First-principles data

DFT-PBEsol gives Fe2CoNi [P4/mmm] a magnetic moment per atom of 1.93 μB per atom. DFT-r2SCAN gives TiReS4 [P-6m2] a magnetic moment per atom of 0.12 μB per atom.